First-principles data

| crystal | case | functional | remark | result |
|---|---|---|---|---|
| oxygen vacancy in TiN(001)/monoclinic HfO₂(010)/TiN(001) capacitor stack with 7.5 nm⁻² of additional oxygen | interface 2, 2.1 Å from the electrode's outermost plane, site bonded to 2 Hf and 1 Ti, 9.4×10¹³ /cm² | PBEsol | one site in one model; includes a wider rearrangement of the stack; not checked against measurements | formation energy at the electrode's Fermi level (against O2 molecules) 2.42 eV; scavenging energy to move this site's O into the electrode (negative if favourable) (on an inner site of the electrode's N, which is pushed towards the interface or into it) 1.58 eV; scavenging energy to move this site's O into the electrode (negative if favourable) (in a vacancy of N that the electrode already has) -2.36 eV; energy to move this site's O to the nearer interface (negative if favourable) 0.06 eV |
| O on N's site in a stack of monoclinic ZrO₂(010) between TiN(001) electrodes | N = 9.2×10¹³ cm⁻², inside the electrode at 4.2 Å from interface 1, first shell of 6 Ti | LAK | one site in one model; not checked against measurements | formation energy at the electrode's Fermi level (against O2 molecules and N2 molecules) -1.84 eV |
| O vacancy in a stack of amorphous HfO2 and amorphous SiO2 between TiN(001) electrodes with 1.7 more O per nm² | 4.5 Å from the electrode's outer plane at interface 1 (with the amorphous HfO2), in the amorphous HfO2, at a site bonded to 3 Hf, 8.6×10¹³ per cm² | LAK | one site in one model; only metastable here; not checked against measurements | formation energy at the electrode's Fermi level (against O2 molecules) 6.75 eV; scavenging energy to move this site's O into the electrode (negative if favourable) (between the electrode's inner atoms) 8.48 eV; scavenging energy to move this site's O into the electrode (negative if favourable) (in a vacancy of N that the electrode already has) 2.26 eV; energy to move this site's O to the nearer interface (negative if favourable) 1.74 eV |
| Al occupying one N site in a stack of orthorhombic-phase Hf₀.₅Zr₀.₅O₂ between (111)-oriented TiN electrodes | interface 1, first electrode layer from the oxide, 6 titanium neighbours, N = 6.3×10¹³ cm⁻² | PBEsol | one site in one model; the defect moves or rebonds away from this site; includes another atom's leaving its site; includes a wider rearrangement of the stack; not checked against measurements | formation energy at the electrode's Fermi level (against fcc Al and N2 molecules) 5.27 eV |
| an O vacancy in a stack of amorphous Al2O3 between TiN(001) electrodes | 3.8 Å from the electrode's outer plane at interface 1, in the amorphous Al2O3, at a site bonded to 3 Al, 8.6×10¹³ per cm² | r2SCAN | one site in one model; includes a wider rearrangement of the stack; not checked against measurements | formation energy at the electrode's Fermi level (against O2 molecules) 5.98 eV; scavenging energy to move this site's O into the electrode (negative if favourable) (on an inner site of the electrode's N, which is pushed towards the interface or into it) 6.68 eV; scavenging energy to move this site's O into the electrode (negative if favourable) (in a vacancy of N that the electrode already has) 1.38 eV; energy to move this site's O to the nearer interface (negative if favourable) 0.78 eV |
| oxygen vacancy in TaN(001)/amorphous SiO₂/TaN(001) capacitor stack with 4.0 nm⁻² of additional oxygen | in a-SiO₂, 9.9 Å from the outermost atomic plane of the electrode at interface 2, coordinated by 2 Si, 8.0×10¹³ cm⁻² | r2SCAN | one site in one model; not checked against measurements | formation energy at the electrode's Fermi level (against O2 molecules) 5.72 eV; energy to move this site's O to the nearer interface (negative if favourable) 1.98 eV |
| O_i in a stack of amorphous Al₂O₃ between Mo(110) electrodes at 6.2 excess O per square nanometre | distance to the outermost electrode plane 1.4 Å, interface 1, sheet density 8.9×10¹³ cm⁻² | PBEsol | one site in one model; the defect moves or rebonds away from this site; not checked against measurements | formation energy at the electrode's Fermi level (against O2 molecules) -4.71 eV |
| F on O's site in a stack of monoclinic HfO₂(010) between Pt(111) electrodes | distance to the outermost electrode plane 9.7 Å, interface 1, in HfO₂ (monoclinic), coordination 3 Hf, sheet density 9.4×10¹³ cm⁻² | HSE06 | one site in one model; run without spin; not checked against measurements | formation energy at the electrode's Fermi level (against F2 molecules and O2 molecules) -0.51 eV |
| oxygen vacancy in TaN(001)/amorphous Al₂O₃/TaN(001) capacitor stack with 4.8 nm⁻² of additional oxygen | in a-Al₂O₃, 4.1 Å from the outermost atomic plane of the electrode at interface 1, coordinated by 3 Al, 8.0×10¹³ cm⁻² | HSE06 | one site in one model; includes a wider rearrangement of the stack; not checked against measurements | formation energy at the electrode's Fermi level (against O2 molecules) 6.65 eV; scavenging energy to move this site's O into the electrode (negative if favourable) (between the electrode's inner atoms) 6.17 eV; energy to move this site's O to the nearer interface (negative if favourable) 4.28 eV |
| V_O in a Ti₃AlC(001)-electrode stack of amorphous HfO₂ | in a-HfO₂, 6.1 Å from the outermost atomic plane of the electrode at interface 1, coordinated by 3 Hf, 7.2×10¹³ cm⁻² | LAK | one site in one model; not checked against measurements | formation energy at the electrode's Fermi level (against O2 molecules) 6.44 eV; scavenging energy to move this site's O into the electrode (negative if favourable) (between the electrode's inner atoms) 2.37 eV; scavenging energy to move this site's O into the electrode (negative if favourable) (in a vacancy of C that the electrode already has) 0.98 eV; energy to move this site's O to the nearer interface (negative if favourable) 1.73 eV |
| N vacancy in a TiN(001)-electrode stack of amorphous Ta₂O₅ holding 5.2 more O per nm² | N = 8.6×10¹³ cm⁻², inside the electrode at 4.3 Å from interface 1, first shell of 6 Ti | r2SCAN | one site in one model; not checked against measurements | formation energy at the electrode's Fermi level (against N2 molecules) 3.12 eV |
| Al in place of Hf in the W(001)/Hf₀.₅Zr₀.₅O₂ (orthorhombic)/W(001) heterostructure | 3.1 Å into the orthorhombic Hf₀.₅Zr₀.₅O₂ from the electrode's terminating plane at interface 1, site bound to 6 O atoms, 7.5×10¹³/cm² | LAK | one site in one model; far spins add noise; not checked against measurements | formation energy at the electrode's Fermi level (against fcc Al and hcp Hf) 2.08 eV |